{"compound": "MnNiAlSi(110)", "space_group": "F-43m, No. 216", "system": "film thickness 8.0 Å", "method": "DFT (PBE)", "γ_surf [J/m2]": 1.24}
{"compound": "MgCaO2", "space_group": "R-3m, No. 166", "system": "In at the Ca position (In_Ca), on 1 of 7 sublattice sites", "method": "DFT (PBEsol)", "remark": "doubtful", "total magnetic moment per cell [Bohr magnetons]": 0.266, "largest single-site spin moment (m_max) [Bohr magnetons]": 0.085}